DFT results

r²SCANh gives K2Hg(NO3)4 (space group I-42m, tetragonal) a calculated E_gap with SO coupling of 4.56 eV, a ρ_calc of 2.86 g/cc and an energy above the convex hull of competing phases of 93 meV per atom.
HSE06, changed by as much as spin-orbit coupling changes PBE's predicts that Cu2GaS2Br (space group I-4m2, tetragonal) (gap: HSE06, wavelength: 589, thickness: 500) has a calculated E_gap with SO coupling of 1.66 eV.
HSEsol predicts that K4NaAl5Te10 (space group I-4, tetragonal) has a calculated E_gap with SO coupling of 2.77 eV, a ρ_calc of 3.81 g/cc and an energy above the convex hull of competing phases of 37 meV per atom.
r²SCAN gives defect chalcopyrite HgIn2Te4 (temperature: 300, carriers: electrons, doping: 19) a calculated E_gap with SO coupling of 1.02 eV. In experiments on it, the band gap is 0.86 eV (defect chalcopyrite, 298 K, structure assignment uncertain).
HSE06 predicts that LiLuZnWO6 (space group R3, rhombohedral) has a calculated E_gap with SO coupling of 4.62 eV and an energy above the convex hull of competing phases of 72 meV per atom.
HSEsol gives KAlTe2 (space group I-42d, tetragonal) a calculated E_gap with SO coupling of 2.84 eV and an energy above the convex hull of competing phases of 39 meV per atom.
r²SCAN's bands with HSE06's correction to the gap (with spin-orbit coupling) predicts that K2TlTaTe4 (space group I-42m, tetragonal) (temperature: 300, carriers: holes, doping: 19) has a calculated E_gap with SO coupling of 1.84 eV.
HSEsol gives Ba5Ta4S15 (space group P63/mmc, hexagonal) a calculated E_gap with SO coupling of 0.67 eV, a ρ_calc of 5.53 g/cc and an energy above the convex hull of competing phases of 10 meV per atom.